In3NAsSb (P3m1), biaxially strained by -0.8% in the (0001) plane / LDA / electronic DOS in a window of about ±0.4 eV centered on the Fermi energy: 0.165 states/eV per atom
VNbTi2O8 (Cmm2) / PBE (remark: doubtful: the average over energy may be far from the value at the Fermi level itself, and can even change the other way) / electronic DOS in a window of about ±0.4 eV centered on the Fermi energy: 0.383 states/eV per atom / spin polarization near EF: 79.23 %
Mo3W4N7 (P3m1) / PBEsol / electronic DOS in a window of about ±0.4 eV centered on the Fermi energy: 0.528 states/eV per atom / ΔE relative to the P-6m2 ordered structure (21% unlike pairs): 5.068 meV atom⁻¹
Ti2NbHfO8 (Pmmm), (001) biaxial strain, ε∥ = -3.6%, ε⊥ = 0 / optB88-vdW / electronic DOS in a window of about ±0.4 eV centered on the Fermi energy: 0.354 states/eV per atom
rhombohedral Sb (R-3m) / r2SCAN+D3(BJ) (remark: doubtful) / electronic DOS in a window of about ±0.4 eV centered on the Fermi energy: 0.141 states/eV per atom
VWS4 (P-3m1) / r2SCAN / electronic DOS in a window of about ±0.4 eV centered on the Fermi energy: 0.149 states/eV per atom / spin polarization near EF: -35.12 % / largest on-site spin moment: 0.840 μB
CoFeB (Cm) / PBEsol / electronic DOS in a window of about ±0.4 eV centered on the Fermi energy: 0.881 states/eV per atom / spin polarization near EF: -30.24 % / largest on-site spin moment: 1.941 μB
ordered Zr0.5Ti0.5Nb2N3 (C2), biaxially strained by -0.8% in the (001) plane / PBEsol / electronic DOS in a window of about ±0.4 eV centered on the Fermi energy: 0.397 states/eV per atom / energy relative to the unstrained structure: 2.128 meV atom⁻¹ / mean biaxial stress (tension positive): -3.907 GPa
ordered NbWSe3.5Te0.5 (Cm), biaxially strained by +3% in the (100) plane / LDA (remark: doubtful) / electronic DOS in a window of about ±0.4 eV centered on the Fermi energy: 0.459 states/eV per atom
CaMg14Ta (P-6m2) / LDA / electronic DOS in a window of about ±0.4 eV centered on the Fermi energy: 0.577 states/eV per atom
Al6Ir5Rh (P4/mmm) / PBE (remark: doubtful) / electronic DOS in a window of about ±0.4 eV centered on the Fermi energy: 0.255 states/eV per atom
Fe3IrPt3Ni5 (Pmmm) / PBEsol / electronic DOS in a window of about ±0.4 eV centered on the Fermi energy: 1.028 states/eV per atom / spin polarization near EF: -37.65 % / largest on-site spin moment: 3.014 μB